Simulation summary

| formula | space group | observed | functional | result |
|---|---|---|---|---|
| Nb$_{3}$Co$_{2}$Ga | Fd$\bar{3}$m, #227 | - | r2SCAN meta-GGA | mass per unit volume 8.65 g/cm^3; decomposition energy (negative if stable) 118 meV per atom; cohesive energy (E$_{coh}$) 5.41 eV per atom; total density of states (TDOS) at E$_{F}$ 0.79 per eV per atom |
| Nb$_{2}$V$_{3}$Ir | R$\bar{3}$m, #166 | - | r2SCAN meta-GGA | net magnetic moment μ 0.0 μB/atom |
| PbAl2Te4 | Cccm | - | r²SCAN+rVV10 | formation energy from the elements -0.5 eV per atom |
| RhGe$_{3}$BP$_{4}$ | P1, #1 | - | r2SCAN meta-GGA | V/N 16 Å^3/atom |
| ScV$_{2}$Os | Fm$\bar{3}$m, #225 | - | r2SCAN meta-GGA | V/N 15 Å^3/atom |
| MnNbO$_{4}$ | I4$_{1}$md, #109 | - | PBE+U | formation energy from the elements -2.6 eV per atom |
| BaSiAs$_{2}$ | I$\bar{4}$2d, #122 | - | r²SCAN+rVV10 | bulk modulus 51 GPa |
| PdPt2I6 | P-1 | - | r²SCAN+rVV10 | formation energy from the elements -0.2 eV per atom |
| RhAs2 | P21/c | density = 8.09 g/cm³ (CoSb2 type, pycnometry) | DFT (PBE) | mass per unit volume 7.85 g/cm^3; decomposition energy (negative if stable) -55 meV per atom; cohesive energy (E$_{coh}$) 4.39 eV per atom |
| RbMgAuS$_{2}$ | Cmme, #67 | - | HSEsol | formation energy from the elements -1.1 eV per atom |
| Ti$_{3}$Mo$_{3}$Os$_{2}$ | R32, #155 | - | r2SCAN meta-GGA | formation energy from the elements -0.3 eV per atom |
| PbNb(BF$_{4}$)F$_{6}$ | P1, #1 | - | HSE06 hybrid DFT | theoretical smallest valence-to-conduction band separation at the same k-point 6.29 eV |
| Lu$_{2}$Ru$_{2}$Rh$_{15}$ | R$\bar{3}$m, #166 | - | r2SCAN meta-GGA | net magnetic moment μ 0.0 μB/atom |
| BeB2O4 | Cc | - | r2SCAN meta-GGA | formation energy from the elements -2.7 eV per atom |
| Na3P2S6Cl | P1 | - | r²SCAN+rVV10 | formation energy from the elements -0.9 eV per atom |
| Ba2LaCu2AuO7 | Pmmm | - | r2SCAN meta-GGA | net magnetic moment μ 0.0 μB/atom |